Q: What does r²SCAN+rVV10 give for the reaction [C5H13O2Si]* + Hf(OtBu)4 → OtBu* + [C5H13O2Si]Hf(OtBu)3* (Hf(OtBu)4 = tetrakis(tert-butoxo)hafnium) at a full inhibitor layer of trimethoxy(propyl)silane (bound by Si(nPr)(OMe)3 → SiC5H13O2* + CH2O* + ½ H2; 2.0 per nm²) on bare W(110) (1.48 nm² cell) (remark: not checked against measurements; from a constrained structure, not a true saddle)?
A: The ΔE‡ relative to the separated reactants is 4.46 eV and the surface reaction barrier starting from the adsorbed state is 5.53 eV.

Task: estimate the rev-vdW-DF2//r²SCAN+rVV10 result for the reaction O-H* + HfI4 → O-HfI3* + HI at a full inhibitor layer of aniline (bound by aniline + OH* → C6H6N* + H2O; 4.2 per nm²) on amorphous HfO2 film surface with an areal OH density of 6.7/nm² (1.19 nm² supercell) (remark: not checked against measurements; a higher saddle may lie on the way; one patch of a glass that a learned potential made).
Answer: ΔE‡ relative to the separated reactants 2.35 eV, surface reaction barrier starting from the adsorbed state 2.84 eV and ΔE_TS = E_TS(with inhibitor) − E_TS(without inhibitor), best site on each surface 4.08 eV